Nb8Mn12Be3Al (space group #10) was studied in r²SCAN, where its volume per atom equals 13.9 Å^3/atom.
InAlO (space group #143) was studied in r²SCAN, where its volume per atom equals 16.1 Å^3/atom.